DFT results

Crystal	Symmetry	Functional	E_form [eV per atom]
Ga2ZnTe2Se2	#5	r²SCAN+rVV10	-0.58